Crystal	Symmetry	Functional	Result
RbAu2In2	No. 12	DFT-r2SCAN	number of 5p electrons per indium atom in filled states 2.1; occupied In 5p band center relative to the Fermi level -2.75 eV
LaAuAl	No. 44	DFT-r2SCAN	number of 5d electrons per lanthanum atom in filled states 2.2; occupied La 5d band center relative to the Fermi level -2.45 eV; number of 4f electrons per lanthanum atom in filled states 0.2; occupied La 4f band center relative to the Fermi level -1.81 eV; number of 5d electrons per gold atom in filled states 9.5; occupied Au 5d band center relative to the Fermi level -5.04 eV